Relaxed structures from a DFT study of interstitial H near the interface of amorphous SiO2 on monolayer MoS2

They can include metastable forms and reference structures, such as a clean host or a free molecule. Learned potentials proposed many of the starting structures, and made any amorphous part.

A periodic cell (H9Mo16O86S32Si41, charge +1), relaxed in r2SCAN+rVV10:
184
Lattice="12.6898 0 0 0 10.9897 0 0 0 22.2049" pbc="T T T"
S 0.656 0.015 1.606
S 3.833 0.026 1.623
S 6.993 0.02 1.605
S 10.171 0.012 1.591
S 5.415 2.762 1.618
S 8.583 2.759 1.593
S 11.756 2.767 1.586
S 0.669 5.536 1.606
S 3.828 5.526 1.622
S 6.995 5.502 1.6
S 10.179 5.513 1.591
S 5.414 8.267 1.608
S 8.59 8.266 1.588
S 11.761 8.262 1.599
S 2.25 2.778 1.666
S 2.261 8.271 1.655
Mo 10.169 1.849 3.148
Mo 8.594 4.591 3.149
Mo 11.764 4.607 3.146
Mo 7.012 7.343 3.144
Mo 10.17 7.346 3.149
Mo 0.615 1.833 3.165
Mo 3.868 1.833 3.196
Mo 7.009 1.851 3.167
Mo 5.414 4.596 3.173
Mo 2.24 4.653 3.192
Mo 3.847 7.349 3.186
Mo 0.648 7.356 3.175
Mo 2.245 10.113 3.186
Mo 5.418 10.093 3.176
Mo 8.584 10.087 3.151
Mo 11.755 10.09 3.159
S 0.633 0.012 4.733
S 3.844 0.009 4.747
S 7.013 0.017 4.724
S 10.155 0.012 4.698
S 2.218 2.768 4.655
S 5.447 2.77 4.741
S 8.6 2.766 4.717
S 11.736 2.787 4.688
S 0.629 5.538 4.736
S 3.848 5.53 4.746
S 7.017 5.515 4.711
S 10.17 5.514 4.703
S 2.244 8.273 4.738
S 5.45 8.253 4.715
S 8.585 8.255 4.708
S 11.74 8.267 4.72
H 2.079 2.757 6.016
O 11.245 1.329 7.133
H 4.595 8.537 7.295
O 4.593 9.487 7.438
H 10.848 0.553 7.545
O 11.071 3.959 7.646
H 12.067 6.867 7.623
H 10.268 8.307 7.648
O 9.727 9.115 7.666
O 11.147 6.649 7.804
O 0.736 2.718 7.869
Si 11.781 2.56 8.034
O 7.224 9.808 7.953
Si 5.706 10.068 8.468
O 5.357 0.646 8.624
Si 10.915 5.251 8.633
Si 8.468 9.057 8.687
O 3.178 2.133 8.794
O 8.089 7.536 9.079
Si 1.634 2.318 9.194
O 9.402 5.28 9.18
O 5.585 3.111 9.4
Si 4.639 1.816 9.465
O 6.69 5.39 9.451
O 11.494 2.255 9.611
O 0.999 0.903 9.733
O 12.082 5.114 9.738
Si 8.112 6.088 9.766
O 5.64 9.325 9.896
O 8.805 9.827 10.06
Si 5.612 4.485 10.249
O 4.122 5.1 10.21
O 1.399 3.455 10.335
Si 12.218 1.055 10.441
O 1.729 6.051 10.405
O 11.258 10.746 10.366
O 3.799 7.621 10.619
Si 0.668 4.862 10.695
O 4.46 1.511 11.039
Si 3.225 6.179 11.002
Si 9.757 10.688 11.007
O 9.179 1.221 11.092
Si 4.604 8.923 11.059
O 3.521 10.104 11.275
O 8.204 6.046 11.38
O 5.939 4.341 11.833
O 12.508 1.459 11.979
O 10.645 5.939 11.974
Si 3.81 0.482 12.103
O 9.214 3.636 12.159
Si 8.667 2.12 12.344
O 0.272 4.974 12.274
Si 9.226 5.258 12.349
O 7.043 2.115 12.373
O 5.488 8.7 12.399
O 0.799 10.061 12.479
O 9.785 10.066 12.507
O 2.43 1.127 12.63
O 3.217 5.962 12.614
O 12.6 7.588 12.721
Si 0.906 0.649 12.869
Si 11.963 6.113 12.894
Si 6.128 3.277 13.032
O 4.847 0.079 13.283
Si 0.761 8.755 13.433
Si 5.836 9.804 13.546
O 7.365 10.291 13.499
O 2.286 8.218 13.648
O 9.126 1.305 13.687
O 4.723 2.765 13.664
Si 8.916 10.672 13.755
O 8.948 5.572 13.897
Si 2.851 6.732 13.994
O 6.947 3.886 14.3
O 0.516 0.86 14.41
O 11.481 5.982 14.438
O 1.661 5.997 14.841
O 4.203 6.83 14.893
O 0.129 9.258 14.853
O 5.569 9.123 14.975
Si 9.974 6.026 15.058
O 9.429 10.063 15.143
Si 4.123 2.834 15.177
O 2.876 3.827 15.171
O 9.385 7.457 15.518
Si 0.342 10.711 15.552
O 3.631 1.385 15.689
Si 4.864 7.957 15.843
Si 6.829 3.662 15.903
Si 1.859 4.808 15.935
O 5.252 3.418 16.196
Si 9.305 8.893 16.247
O 9.991 4.99 16.297
O 7.658 2.337 16.369
O 0.565 3.933 16.415
O 1.7 10.688 16.42
O 11.82 0.195 16.463
O 3.703 8.655 16.732
O 7.431 4.901 16.767
Si 2.739 0.83 16.919
O 5.986 7.388 16.886
O 7.915 9.136 17.072
O 10.576 8.912 17.227
O 2.5 5.439 17.292
O 9.665 1.101 17.55
Si 8.903 4.895 17.494
O 1.948 2.043 17.634
Si 11.222 0.823 17.819
Si 8.417 2.079 17.792
Si 0.669 3.041 17.794
Si 6.73 8.407 17.93
O 3.705 0.081 17.972
Si 3.908 9.468 18.122
O 12.034 2.192 18.151
O 9.003 3.508 18.318
O 9.207 6.125 18.473
O 5.501 9.327 18.519
H 6.805 0.796 18.705
O 0.035 8.505 18.698
Si 11.21 9.085 18.7
O 7.399 1.521 18.917
Si 2.172 5.246 18.883
O 1.032 4.076 18.989
O 11.319 10.69 18.999
O 2.776 8.907 19.134
O 7.469 7.82 19.244
H 4.07 4.168 19.346
O 1.61 6.596 19.541
Si 8.942 7.229 19.625
Si 1.373 8.191 19.572
O 3.519 4.87 19.7
O 10.167 8.303 19.686
O 8.878 6.581 21.107
O 0.984 8.714 21.055
H 8.134 6.001 21.29
H 1.687 8.713 21.713

A periodic cell (H9Mo16O86S32Si41, net moment 1 μB), relaxed in HSE06+D3(BJ):
184
Lattice="12.6898 0 0 0 10.9897 0 0 0 22.2049" pbc="T T T"
S 7.116 0.078 1.543
S 10.288 0.071 1.541
S 7.12 5.549 1.547
S 0.745 5.588 1.508
S 3.975 5.579 1.51
S 10.294 5.556 1.546
S 5.544 8.321 1.531
S 8.71 8.321 1.537
S 11.858 8.318 1.537
S 0.768 0.084 1.559
S 3.943 0.087 1.555
S 2.357 2.818 1.598
S 5.524 2.809 1.568
S 8.707 2.81 1.551
S 11.887 2.808 1.562
S 2.368 8.32 1.564
Mo 2.358 4.715 3.01
Mo 0.768 1.887 3.126
Mo 3.952 1.889 3.124
Mo 7.121 1.9 3.093
Mo 10.29 1.897 3.089
Mo 5.533 4.644 3.088
Mo 8.71 4.643 3.083
Mo 11.876 4.651 3.081
Mo 0.757 7.403 3.069
Mo 3.962 7.395 3.066
Mo 7.13 7.394 3.066
Mo 10.285 7.395 3.076
Mo 2.359 10.149 3.087
Mo 5.536 10.146 3.079
Mo 8.699 10.14 3.076
Mo 11.867 10.137 3.082
S 0.757 0.04 4.631
S 3.956 0.049 4.622
S 7.12 0.064 4.622
S 10.273 0.054 4.607
S 5.548 2.825 4.638
S 8.71 2.815 4.628
S 11.864 2.837 4.614
S 0.777 5.571 4.603
S 3.937 5.566 4.601
S 7.126 5.567 4.614
S 10.288 5.565 4.614
S 2.361 8.303 4.605
S 5.547 8.298 4.592
S 8.7 8.307 4.611
S 11.867 8.304 4.616
S 2.36 2.683 4.788
H 2.359 1.714 5.763
H 4.898 8.864 6.73
O 11.194 1.347 7.11
H 11.854 6.668 7.222
O 4.618 9.571 7.319
H 10.778 0.561 7.47
O 11.006 3.945 7.683
H 10.229 8.296 7.709
O 9.688 9.099 7.745
O 11.079 6.622 7.787
O 0.665 2.709 7.917
Si 11.723 2.544 8.042
O 7.194 9.826 8.002
Si 5.654 10.077 8.44
Si 10.865 5.247 8.641
O 5.306 0.639 8.719
Si 8.417 9.055 8.738
O 3.116 2.115 8.869
O 8.019 7.543 9.144
Si 1.563 2.307 9.218
O 9.368 5.306 9.232
Si 4.576 1.814 9.527
O 5.515 3.113 9.462
O 6.658 5.365 9.504
O 11.416 2.21 9.615
O 0.936 0.887 9.758
O 12.018 5.114 9.764
Si 8.066 6.088 9.807
O 5.497 9.257 9.816
O 8.739 9.823 10.117
Si 5.565 4.486 10.302
O 4.094 5.13 10.274
O 1.32 3.436 10.368
O 1.677 6.021 10.443
O 11.198 10.726 10.42
Si 12.157 1.035 10.454
Si 0.601 4.848 10.71
O 3.689 7.63 10.744
Si 9.698 10.682 11.05
O 9.126 1.216 11.144
O 4.41 1.529 11.109
Si 3.156 6.166 11.063
Si 4.542 8.93 11.053
O 3.483 10.124 11.299
O 8.151 6.037 11.423
O 5.886 4.335 11.889
O 12.458 1.432 11.994
O 10.587 5.952 12.008
Si 3.758 0.484 12.145
O 9.183 3.636 12.208
O 0.202 4.969 12.291
O 7.014 2.131 12.441
Si 8.633 2.124 12.391
Si 9.179 5.258 12.383
O 5.499 8.755 12.35
O 0.769 10.041 12.523
O 9.723 10.063 12.55
O 2.376 1.111 12.681
O 3.128 5.917 12.671
O 12.544 7.585 12.762
Si 0.851 0.633 12.89
Si 11.909 6.109 12.914
Si 6.09 3.285 13.091
O 4.783 0.067 13.33
Si 0.714 8.74 13.475
Si 5.8 9.81 13.545
O 7.315 10.33 13.547
O 9.1 1.309 13.73
O 4.697 2.766 13.739
O 2.221 8.176 13.709
Si 8.87 10.681 13.795
O 8.907 5.571 13.931
Si 2.791 6.695 14.047
O 0.439 0.85 14.424
O 6.904 3.9 14.356
O 11.438 5.971 14.459
O 1.627 5.965 14.928
O 4.159 6.802 14.915
O 5.541 9.071 14.943
O 0.086 9.254 14.889
Si 9.938 6.025 15.082
O 9.376 10.062 15.177
Si 4.109 2.83 15.252
O 2.857 3.811 15.26
O 9.361 7.46 15.536
Si 0.305 10.71 15.573
O 3.632 1.384 15.77
Si 4.835 7.937 15.839
Si 6.807 3.662 15.956
Si 1.834 4.784 16.021
O 5.238 3.416 16.262
O 9.96 4.996 16.323
Si 9.262 8.886 16.272
O 7.639 2.339 16.411
O 1.681 10.693 16.406
O 11.807 0.186 16.514
O 0.545 3.901 16.493
O 3.686 8.655 16.719
O 7.412 4.895 16.82
O 5.95 7.37 16.884
Si 2.712 0.808 16.963
O 7.868 9.113 17.088
O 10.525 8.912 17.256
O 2.463 5.409 17.38
Si 8.89 4.889 17.53
O 9.645 1.094 17.577
O 1.915 2 17.697
Si 8.406 2.078 17.826
Si 11.195 0.803 17.864
Si 0.648 3.004 17.866
Si 6.689 8.375 17.943
O 3.653 0.033 18.016
Si 3.868 9.423 18.134
O 12.009 2.162 18.212
O 9.004 3.5 18.34
O 9.196 6.111 18.51
O 5.457 9.282 18.535
O 12.677 8.486 18.712
Si 11.164 9.065 18.729
H 6.823 0.783 18.775
O 7.395 1.53 18.957
Si 2.121 5.223 18.969
O 11.274 10.666 19.035
O 1.013 4.027 19.065
O 2.733 8.828 19.111
O 7.431 7.783 19.247
H 3.965 4.111 19.576
O 1.519 6.569 19.588
Si 1.319 8.168 19.596
Si 8.901 7.207 19.659
O 10.121 8.285 19.705
O 3.461 4.889 19.808
O 8.833 6.566 21.129
O 0.954 8.744 21.05
H 8.038 6.114 21.415
H 1.608 8.664 21.753

A periodic cell (H9Mo16O86S32Si41, charge -1), relaxed in HSE06+D3(BJ):
184
Lattice="12.6898 0 0 0 10.9897 0 0 0 22.2049" pbc="T T T"
S 4.051 0.059 1.371
S 7.242 0.107 1.414
S 10.417 0.116 1.444
S 5.701 2.886 1.367
S 8.843 2.869 1.431
S 5.644 8.324 1.432
S 8.829 8.358 1.446
S 0.885 0.142 1.482
S 2.436 2.879 1.476
S 12.011 2.865 1.481
S 0.894 5.598 1.486
S 4.029 5.576 1.47
S 7.237 5.6 1.451
S 10.423 5.611 1.468
S 2.473 8.342 1.478
S 11.982 8.361 1.47
Mo 4.11 1.928 2.811
Mo 7.239 1.95 2.942
Mo 5.641 10.181 2.936
Mo 10.395 1.946 2.986
Mo 5.653 4.67 2.966
Mo 8.824 4.689 2.986
Mo 11.985 4.701 3.013
Mo 0.877 7.446 3.004
Mo 4.058 7.421 2.986
Mo 7.242 7.436 2.973
Mo 10.4 7.447 2.996
Mo 2.484 10.193 2.979
Mo 8.816 10.186 2.966
Mo 11.987 10.195 2.999
Mo 0.885 1.971 3.059
Mo 2.444 4.673 3.062
S 4.068 0.186 4.448
S 0.899 0.097 4.542
S 7.214 0.119 4.478
S 10.38 0.106 4.507
S 5.603 2.823 4.463
S 8.795 2.853 4.515
S 11.95 2.87 4.537
S 4.087 5.596 4.531
S 7.226 5.598 4.509
S 10.392 5.618 4.534
S 2.484 8.365 4.522
S 5.649 8.361 4.487
S 8.805 8.366 4.518
S 11.981 8.368 4.539
S 0.861 5.636 4.558
S 2.297 2.96 4.799
H 1.341 3.511 5.644
H 4.997 9.101 6.496
H 10.97 6.37 6.757
O 11.016 1.365 7.134
O 4.661 9.667 7.2
H 10.889 0.452 7.394
O 10.916 3.907 7.719
O 10.954 6.553 7.706
H 10.218 8.294 7.766
O 9.691 9.105 7.838
O 0.581 2.654 7.932
Si 11.636 2.509 8.064
O 7.185 9.845 8.073
Si 5.618 10.081 8.412
Si 10.773 5.23 8.639
O 5.271 0.622 8.81
Si 8.396 9.051 8.795
O 3.062 2.11 8.919
Si 1.5 2.294 9.226
O 7.99 7.532 9.177
O 9.297 5.259 9.306
O 5.455 3.12 9.503
Si 4.524 1.813 9.57
O 6.585 5.378 9.554
O 11.368 2.192 9.653
O 5.345 9.16 9.71
O 0.895 0.878 9.803
O 11.945 5.176 9.752
Si 8.006 6.08 9.845
O 8.7 9.792 10.2
O 4.031 5.129 10.342
O 1.234 3.451 10.35
Si 5.503 4.486 10.35
Si 12.116 1.028 10.493
O 1.618 6.03 10.472
O 11.163 10.713 10.468
Si 0.523 4.865 10.693
O 3.615 7.624 10.882
Si 4.496 8.93 11.035
Si 3.081 6.152 11.132
Si 9.666 10.674 11.1
O 9.089 1.208 11.188
O 4.365 1.555 11.163
O 3.462 10.141 11.303
O 8.077 6.043 11.466
O 5.834 4.326 11.938
O 12.421 1.422 12.035
O 10.517 5.983 12.026
Si 3.725 0.485 12.177
O 9.138 3.644 12.234
O 0.121 4.965 12.278
O 5.538 8.816 12.277
Si 8.597 2.13 12.425
Si 9.121 5.267 12.408
O 6.976 2.126 12.476
O 0.745 10.029 12.567
O 9.712 10.076 12.61
O 2.341 1.099 12.725
O 3.019 5.867 12.735
O 12.503 7.584 12.789
Si 0.816 0.624 12.928
Si 11.852 6.113 12.916
Si 6.048 3.272 13.135
O 4.744 0.051 13.363
Si 0.672 8.73 13.519
Si 5.792 9.812 13.527
O 7.294 10.367 13.572
O 9.075 1.331 13.771
O 4.659 2.755 13.795
O 2.17 8.15 13.771
Si 8.848 10.703 13.84
O 8.858 5.576 13.959
Si 2.735 6.667 14.11
O 6.878 3.875 14.398
O 0.401 0.842 14.461
O 11.399 5.96 14.464
O 4.133 6.771 14.93
O 5.554 9.004 14.89
O 0.037 9.252 14.928
O 1.597 5.96 15.041
Si 9.905 6.023 15.099
O 9.336 10.076 15.223
Si 4.081 2.821 15.314
O 2.833 3.808 15.34
O 9.347 7.465 15.553
Si 0.272 10.706 15.615
O 3.602 1.375 15.83
Si 4.833 7.915 15.828
Si 6.786 3.644 16
Si 1.823 4.775 16.127
O 5.22 3.401 16.31
O 9.939 4.982 16.327
Si 9.235 8.884 16.304
O 1.654 10.678 16.434
O 7.614 2.322 16.466
O 11.786 0.198 16.562
O 0.53 3.897 16.593
O 3.695 8.676 16.684
O 7.399 4.883 16.845
O 5.935 7.351 16.886
Si 2.68 0.787 17.018
O 7.839 9.093 17.118
O 10.499 8.918 17.281
Si 8.88 4.883 17.547
O 2.462 5.387 17.488
O 9.624 1.087 17.635
O 1.873 1.962 17.76
Si 11.173 0.795 17.923
Si 8.389 2.077 17.882
Si 0.629 2.985 17.959
Si 6.664 8.342 17.967
Si 3.845 9.384 18.134
O 3.617 10.984 18.059
O 11.98 2.153 18.289
O 9.007 3.502 18.364
O 9.198 6.126 18.49
O 5.426 9.237 18.555
O 12.644 8.457 18.716
H 6.71 0.902 18.841
Si 11.137 9.049 18.758
O 7.397 1.541 19.029
Si 2.098 5.205 19.073
O 2.708 8.733 19.065
O 11.259 10.646 19.077
O 0.999 3.998 19.161
O 7.403 7.745 19.268
Si 1.283 8.147 19.61
O 1.434 6.541 19.666
Si 8.881 7.18 19.676
O 10.087 8.274 19.724
O 3.474 4.845 19.828
H 3.509 4.872 20.786
O 0.955 8.815 21.026
O 8.847 6.488 21.111
H 8.05 6.119 21.502
H 1.592 8.738 21.747

A periodic cell (H8Mo16O86S32Si41), relaxed in r2SCAN+rVV10:
183
Lattice="12.6898 0 0 0 10.9897 0 0 0 22.2049" pbc="T T T"
S 2.432 2.736 1.506
S 5.611 2.73 1.506
S 8.783 2.725 1.507
S 11.952 2.73 1.503
S 0.85 5.485 1.51
S 4.02 5.475 1.512
S 7.194 5.47 1.513
S 10.37 5.477 1.51
S 2.443 8.225 1.542
S 5.61 8.226 1.512
S 8.784 8.233 1.514
S 11.943 8.22 1.521
S 0.845 10.972 1.514
S 4.017 10.974 1.508
S 7.192 10.971 1.509
S 10.366 10.965 1.508
Mo 0.85 1.816 3.064
Mo 4.022 1.819 3.059
Mo 7.196 1.813 3.065
Mo 10.368 1.81 3.064
Mo 2.434 4.562 3.071
Mo 5.608 4.557 3.067
Mo 8.786 4.554 3.064
Mo 11.953 4.565 3.061
Mo 0.844 7.308 3.076
Mo 4.028 7.303 3.072
Mo 7.202 7.307 3.062
Mo 10.361 7.306 3.072
Mo 2.435 10.067 3.076
Mo 5.605 10.062 3.067
Mo 8.776 10.053 3.068
Mo 11.95 10.054 3.071
S 4.02 0 4.619
S 2.436 2.729 4.623
S 5.608 2.727 4.623
S 8.785 2.724 4.625
S 11.956 2.739 4.604
S 0.844 5.475 4.63
S 4.024 5.472 4.627
S 7.199 5.473 4.62
S 10.364 5.471 4.621
S 2.438 8.228 4.63
S 5.618 8.22 4.613
S 8.775 8.222 4.628
S 11.946 8.223 4.634
S 0.844 10.98 4.631
S 7.19 10.975 4.626
S 10.356 10.965 4.613
H 4.844 8.767 6.868
O 11.122 1.374 7.129
H 11.821 6.729 7.264
O 4.609 9.567 7.349
H 10.776 0.558 7.505
O 10.966 3.973 7.671
H 10.226 8.367 7.712
O 11.016 6.655 7.788
O 9.693 9.179 7.76
O 0.624 2.741 7.92
O 7.189 9.878 8.015
Si 11.682 2.573 8.051
Si 5.646 10.106 8.463
Si 10.821 5.271 8.64
O 5.274 0.667 8.712
Si 8.412 9.099 8.746
O 3.092 2.154 8.865
O 8.016 7.573 9.102
Si 1.538 2.342 9.214
O 9.323 5.313 9.236
O 5.498 3.151 9.443
Si 4.553 1.853 9.52
O 6.607 5.429 9.489
O 11.381 2.254 9.631
O 0.911 0.925 9.77
O 11.984 5.143 9.756
Si 8.029 6.128 9.795
O 5.515 9.298 9.855
O 8.721 9.828 10.153
Si 5.528 4.526 10.285
O 4.043 5.148 10.261
O 1.301 3.475 10.368
O 1.636 6.071 10.439
O 11.181 10.756 10.421
Si 12.129 1.077 10.466
Si 0.57 4.883 10.707
O 3.671 7.664 10.715
O 9.105 1.244 11.143
O 4.397 1.575 11.108
Si 3.122 6.205 11.051
Si 4.519 8.962 11.064
Si 9.686 10.71 11.066
O 3.461 10.165 11.293
O 8.111 6.093 11.413
O 5.861 4.379 11.873
O 12.422 1.484 12.008
O 10.556 5.996 11.994
Si 3.737 0.529 12.144
O 9.135 3.68 12.187
O 0.172 5 12.291
O 6.969 2.151 12.408
Si 8.594 2.162 12.38
Si 9.142 5.304 12.369
O 5.442 8.766 12.387
O 0.739 10.091 12.514
O 9.727 10.111 12.577
O 2.352 1.163 12.673
O 3.102 5.964 12.664
O 12.534 7.622 12.743
Si 0.826 0.683 12.894
Si 11.882 6.151 12.905
Si 6.052 3.312 13.066
O 4.762 0.109 13.333
Si 0.691 8.786 13.465
O 7.294 10.354 13.53
Si 5.771 9.844 13.559
O 9.053 1.361 13.734
O 4.649 2.804 13.71
O 2.211 8.239 13.697
Si 8.843 10.728 13.806
O 8.869 5.617 13.921
Si 2.771 6.751 14.041
O 6.883 3.913 14.332
O 0.428 0.891 14.436
O 11.408 6.026 14.452
O 1.596 6.034 14.926
O 4.142 6.846 14.912
O 0.049 9.29 14.882
O 5.526 9.126 14.975
Si 9.903 6.069 15.074
Si 4.059 2.872 15.227
O 2.807 3.859 15.233
O 9.338 10.119 15.199
O 9.32 7.503 15.537
Si 0.275 10.743 15.58
O 3.576 1.421 15.742
Si 6.766 3.696 15.937
Si 4.812 7.975 15.855
Si 1.804 4.842 16.013
O 5.192 3.461 16.232
O 9.933 5.023 16.304
Si 9.229 8.929 16.284
O 7.586 2.369 16.413
O 1.649 10.71 16.424
O 11.772 0.23 16.515
O 0.506 3.972 16.493
O 3.651 8.687 16.731
O 7.379 4.938 16.787
O 5.924 7.405 16.905
Si 2.674 0.85 16.956
O 7.842 9.153 17.116
O 10.505 8.952 17.257
O 2.453 5.463 17.372
Si 8.852 4.931 17.507
O 9.607 1.141 17.577
O 1.863 2.042 17.676
Si 8.359 2.119 17.829
Si 11.159 0.856 17.864
Si 0.609 3.061 17.86
O 3.632 0.086 18.007
Si 6.659 8.414 17.968
Si 3.839 9.473 18.139
O 11.963 2.224 18.21
O 8.96 3.549 18.335
O 9.162 6.177 18.462
O 5.425 9.324 18.554
H 6.658 0.947 18.74
O 12.649 8.537 18.715
Si 11.134 9.117 18.733
O 7.366 1.554 18.969
Si 2.104 5.269 18.955
O 11.243 10.719 19.041
O 0.979 4.085 19.062
O 2.705 8.885 19.128
O 7.396 7.819 19.279
O 1.487 6.612 19.593
Si 8.88 7.242 19.647
Si 1.29 8.215 19.597
O 3.49 4.867 19.685
O 10.091 8.332 19.713
H 3.517 4.844 20.644
O 8.85 6.553 21.103
O 0.919 8.787 21.061
H 8.096 6.006 21.342
H 1.605 8.759 21.738
